Simulation summary

At the PBEsol level, Mg2GdAg (No. 139) shows a density of states N(E) averaged over approximately E_F ± 0.4 eV of 1.187 states/eV per atom and a highest spin moment of any atom of 7.174 μB.